DFT results

formula, case, functional, remark, result
low-cristobalite SiO2(101) covered with NH2 at an areal density of 4.9 nm⁻², "C atom (in CHO; bonded to H and O, and to N of the surface) of reacted CO (turned into CH2NO (with NH2 from the slab, on Si)), surface coverage 0.61 nm⁻²", r2SCAN on r2SCAN+rVV10 geometries, "one of several forms of this termination; the surface is metastable, as it has a lower form; other products may be lower; less sure, as electrons probably drifted into a level that the hole pulls down", "Q_Bader of C (final state, incl. core-hole charge) 0.06 e; screening electrons gained by the adsorbate with the core hole (Bader count, which overstates charge transfer) 1.32"
Ru(0001) with a quarter monolayer of atomic oxygen adsorbed at hcp hollows in a (2×2) arrangement, "C atom (bonded to H and 2 C, and to Ru of the surface; one of 2 alike) of intact adsorbed Pt(MeCp)Me3, surface coverage 0.99 nm⁻²", r2SCAN on r2SCAN+rVV10 geometries, "partly dissociated, with a bond stretched by over 18%", "ground-state partial charge on C from Bader analysis -0.11 e; Q_Bader of C (final state, incl. core-hole charge) -1.19 e; screening electrons gained by the adsorbate with the core hole (Bader count, which overstates charge transfer) 0.85; difference between the highest and lowest initial-state C 1s shifts of like atoms 0.10 eV"
clean (100) surface of copper, "C atom (in C6H18N3Ti; bonded to 3 H and N; one of 6 alike) of the adsorbed product of the step Ti(NMe2)4 → Ti(NMe2)3* + NMe2*, surface coverage 0.99 nm⁻²", r2SCAN on r2SCAN+rVV10 geometries, the product may have lower forms, ground-state partial charge on C from Bader analysis 0.42 e; difference between the highest and lowest initial-state C 1s shifts of like atoms 0.23 eV
clean hexagonal 4H-SiC(11-20), "surface C atom (bonded to H and 3 Si; level with the adsorbate-free surface's top heavy atom) beside reacted H2O (split into OH (on Si) and H (on C)), surface coverage 0.93 nm⁻²", r2SCAN on r2SCAN+rVV10 geometries, other products may be lower, "ground-state partial charge on C from Bader analysis -2.16 e; Q_Bader of C (final state, incl. core-hole charge) -2.07 e"
surface-fluorinated (-111)-oriented monoclinic HfO2 (fluorine areal density 18.3 nm⁻²), "C atom (bonded to 3 H and C; one of 6 alike) of intact adsorbed SiH2(NHtBu)2, surface coverage 0.76 nm⁻²", r2SCAN on r2SCAN+rVV10 geometries, "the surface is metastable, as it has a lower form; a bond of the surface opens", "ground-state partial charge on C from Bader analysis -0.02 e; Q_Bader of C (final state, incl. core-hole charge) -1.11 e; screening electrons gained by the adsorbate with the core hole (Bader count, which overstates charge transfer) 0.07; difference between the highest and lowest initial-state C 1s shifts of like atoms 0.27 eV"
"α-Al2O3(1-102) after hydroxylation, with 4.1 OH/nm² in terminal and 4.1 OH/nm² in bridging positions", "C atom (bonded to O and 2 C; one of 2 alike) of intact adsorbed acetylacetone (enol), surface coverage 0.82 nm⁻²", r2SCAN on r2SCAN+rVV10 geometries, "at best metastable, as a reacted form is lower; less sure, as electrons probably drifted into a level that the hole pulls down", "Q_Bader of C (final state, incl. core-hole charge) -0.29 e; screening electrons gained by the adsorbate with the core hole (Bader count, which overstates charge transfer) 0.23"